Crystal	Symmetry	Case	Functional	Remark	Energy of substitution [eV]
tin telluride (Sn$_{3}$Te)	P4/mmm, No. 123	$\mathrm{I_{Te}}$ defect, 1 in 8	WC	doubtful: it includes the strain energy of another functional's geometry	0.10
intermetallic Co$_{2}$NiCu$_{3}$Al$_{6}$	Cm, No. 8	$\mathrm{Zn_{Cu}}$ defect (site 2 of 3), 1 in 9	r2SCAN	doubtful	0.75